DFT results

## amorphous Si4O5N2, reaction Si-N + H2 → Si-H + H-N of one molecule with one Si-N bond, at one 1.74 Å bond picked as typical, with the attacked Si bonded to 2 O and 2 N, and the leaving N to 3 Si at angles of 115° and 126° to the bond, with the molecule beside it, before it reacts
r2SCAN+rVV10 results
remark: a learned potential made the glass
distance of the departing nitrogen atom from the attacked silicon atom: 1.74 Å
distance between the attacked Si and the attacking H of the molecule: 5.13 Å
d(H_attacking–H_transferred): 0.74 Å
r(leaving N···transferred H): 4.13 Å